With r²SCAN, we obtain for MgAu2O4 (space group P-42c) a formation energy of -0.8 eV per atom.